crystal, system, method, remark, C_Q(⁷¹Ga) [MHz], EFG asymmetry parameter η
low-density a-InGaZnO4 (ρ = 4.75 g/cm³), "Ga atom (neighbours O at 1.81, 1.89 and 1.97 Å; H at 1.53 Å; nearest metal In at 3.09 Å; 1.53 Å from the defect) at interstitial H (charge -1; as H on metal; nearest metals Ga at 1.5 Å, Ga at 3.2 Å and In at 4.0 Å)", r2SCAN, such values missed their lab check; a learned potential made the glass; usually not the lowest form at this charge, -37.3, 0.72